bulk cubic (Fm-3m) HfO2 by one-shot HSE06 on r2SCAN+rVV10 orbitals and geometries (remark: not checked against measurements) => total energy relative to the bulk m-phase (P21/c) 238.1 meV per cation
bulk cubic (Fm-3m) ZrO2 by LDA on r2SCAN+rVV10 geometries (remark: not checked against measurements) => total energy relative to the bulk m-phase (P21/c) 94.9 meV per cation